First-principles data

Calculations on an O(i) center in K3SeO4F [I4/mcm] with DD-RSH-CAM yield a transition level ε(1-/2-) measured from the VBM of 7.23 eV and a transition level ε(1-/2-) measured down from the CBM of 2.37 eV.